{"compound": "La2Cu3ZnGe4", "space_group": "P-4m2", "method": "r2SCAN", "bulk modulus [GPa]": 97}
{"compound": "MgMn2Se4", "space_group": "No. 227", "method": "r2SCAN", "bulk modulus [GPa]": 61}
{"compound": "Nb4Co2N", "space_group": "No. 227", "method": "r2SCAN", "bulk modulus [GPa]": 231}
{"compound": "SmCoGe2", "space_group": "No. 63", "method": "r2SCAN", "bulk modulus [GPa]": 114}